First-principles data

Formula, Symmetry, Theory, Interband ε2 (3 eV), Interband ε2 (5 eV)
Sc4Rh2PtZn, R-3m, r2SCAN, 8.1, 13